First-principles data

crystal  case  method  remark  rate of change of formation energy with (001) in-plane biaxial tensile strain at charge 0 [meV/%]  strain derivative of the defect formation energy under uniaxial tension along [100], charge state 0 [meV/%]
monoclinic Ga2O3  Cd_Ga defect, ground-state configuration in each charge state  r2SCAN  the supercell may bias an open shell's anisotropy; not checked against measurements  -164  -47